Simulation summary

compound & space group & case & functional & remark & result \\
\hline
wurtzite AlN & - & B substitutional on Al complexed with a Hf substitutional on Al, charge 0, spin 1/2, about C1 symmetry, nucleus: Al with 4 N at 1.89 to 1.90 Å, 5.33 Å from the atom with the most spin & HSE06 & the isotropic part lacks core polarization & isotropic hyperfine parameter a for ²⁷Al 38.2 MHz; axial part b of the aluminum-27 hyperfine interaction (A∥ = A_iso + 2b) 1.69 MHz \\
uncovered (110) surface of GeO₂ with the rutile structure & - & ordered monolayer of the amine C8H19N (R-NH2 → RNH2*, R = octyl), 3.74 molecules/nm², 2 per cell & BEEF-vdW on rev-vdW-DF2 geometries & this kind of calculation missed its lab check; sensitive to the slab's thickness; such changes were mostly too negative & WF shift vs. uncoated substrate (flat-band vacuum-level step) -3.24 eV \\
grain-boundary Ru in fcc Cu (Σ13 symmetric tilt, plane (320), axis [001]) & - & solute in place of Cu, solute density per area 1.45 nm⁻² & r2SCAN + Landauer transport & this method missed its lab check on pure metals' clean boundaries; what a magnetic solute adds depends strongly on the functional; the functionals differ on the solute's moment; may not be converged & ΔRA relative to the clean boundary 0.172 fΩ m²; resistance–area product (RA) 0.289 fΩ m²; mean probability of electron backscattering at the interface 25.2 %; G/A (Landauer) 0.8716 ×10¹⁵ S/m² \\
reaction Si2Cl6* → 2 SiCl3* on Co/Si-terminated CoSi(100) precovered with 2.6 Me-amd per nm² & - & 1.56 nm² cell, Me-amd: N,N'-dimethylacetamidinate & rev-vdW-DF2 & this method missed its lab check on clean surfaces' barriers; the barrier may be too high, as the path starts above the reactants' lowest state; the barrier may be too low, as DFT didn't follow the whole path & barrier height from the adsorbed reactant to the transition state 1.34 eV; transition-state energy referenced to the vapor-phase reactant 0.00 eV \\
the aqueous equilibrium [Sc(HSO4)(H2O)6]²⁺ ⇌ [Sc(SO4)(H2O)5]⁺ + H2O + H⁺ & - & ligand, in any protonation state: sulfate & ωB97M-V/SMD//B3LYP-D4 with no outer waters and a literature proton hydration energy & this method missed its lab check; the method's mean absolute error on like measurements is 4.1 log units & acidity constant pK_a at 25 °C -11.1; ΔG°_rxn(25 °C) -63.2 kJ/mol \\
Mn on the Co sublattice at the coincidence-matched interface of Si-terminated CoSi₂(111) and bilayer graphene & - & most favourable site, one solute atom every 1.10 nm², surface cells coinciding 3:7, rotation angle 10.9°, graphene strained 0.1%/0.1% & r2SCAN+rVV10 & an idealized interface, with no sites tried inside the graphene & shortest Mn-Si distance from the solute 2.39 Å; Bader charge of solute Mn 0.19 e; atomic magnetic moment of the Mn solute, Hirshfeld partitioning 2.94 μB; Voronoi cell volume of the Mn solute 15.8 Å3 \\
low-density non-crystalline InGaZnO₄ (mass density 5.24 g/cm³) & - & In atom (bonded to 5 O; 2.53 Å from the defect) at an O vacancy with one H 3.9 Å away (charge -1; as H on metal; the missing O was bonded to 2 In and 1 Ga; the metals nearest to the vacant site are In at 1.6 Å, In at 2.0 Å, In at 2.9 Å, In at 3.5 Å and Ga at 3.5 Å) & r2SCAN & not checked against measurements; a learned potential made the glass; metals trap two of the electrons, and in HSE06 such forms are almost never as stable as charge +1; without the cell's charged background, about 0.2 eV higher per unit of positive charge; with the core hole its sign may differ & ΔE_B(In 1s, initial state) with respect to the pristine-film In average -0.08 eV; initial-state In 1s core-level binding energy shift relative to the same atom in the defect-free structure -0.01 eV \\
non-crystalline Ta₂O₅ carrying 4.7 OH per nm² of surface & - & Hf atom (in C6H16HfN2; bonded to 2 N, and to 3 O of the surface) of the adsorbed product of the step O-H* + O-Hf(NEtMe)3* → (O)2Hf(NEtMe)2* + HNEtMe (earlier: Hf(NEtMe)4 binds at O-H and loses NEtMe as HNEtMe), at a coverage of 0.79/nm² & r2SCAN ΔSCF on r2SCAN+rVV10 geometries & its lab check passed, but had no case like this; one small patch, and a learned potential made the glass; the surface is metastable, as it has a lower form; its calibration, in a metal, may not carry over; the product may have lower forms; less sure for a transition metal in a compound & Hf 4f7/2 binding energy (referenced to the vacuum level of the adsorbate-free surface, calibrated to one measured line) 20.41 eV \\
rutile O₂Ti & - & Ag substitutional on Ti, charge -2, spin 1/2, about C2h symmetry, nucleus: Ti with 6 O at 1.87 to 2.05 Å, 3.49 Å from the atom with the most spin, mean of 2 alike & DD-PBE0 on HSE06 geometries & not checked against measurements & nuclear quadrupole coupling constant C_Q of ⁴⁷Ti -14.3 MHz \\
HF₂⁻-induced cleavage of the Si-C bond of SiF₃-C₆H₅ in water (cluster model of an as-deposited or plasma-treated low-k film) & - & microsolvated by 3 extra waters, 1 mol/L etchant, associative route & PBE0-D3(BJ)/SMD//B3LYP-D4 & this method missed its lab check; no saddle was found, so a constrained structure stands in for it & ΔG_TS1 relative to the sum of the isolated reactants (Si–F bond making, T = 25 °C) 34.2 kJ/mol \\
α-quartz SiO2 & P3221 & As on Si's site next to Ga on Si's site, charge +1, spin 1/2, about C1 symmetry & r2SCAN on HSE06 geometries & HSE06, which gave the structure, may spread the hole too far & total spin population on the As atoms 0.00 electrons; total spin population on the Ga atoms -0.01 electrons; total spin population on the O atoms 1.03 electrons; total spin population on the Si atoms -0.02 electrons \\
β-Ga2O3 & C2/m & N on O's site next to Sn on Ga's site, in its lowest form at each charge & HSE06 & not checked against measurements & hydrostatic strain-induced shift in formation energy for charge state q = 0 at ΔV/V = -1.5% 153 meV; hydrostatic strain-induced shift in formation energy for charge state q = 0 at ΔV/V = +1.5% -147 meV; formation energy at -2% (001) biaxial strain relative to the unstrained crystal, q = 0 313 meV; formation energy at +2% (001) biaxial strain relative to the unstrained crystal, q = 0 -291 meV; ΔE_f (q = 0) at -1% strain under uniaxial stress along [100] 41 meV; ΔE_f (q = 0) at +1% strain under uniaxial stress along [100] -39 meV \\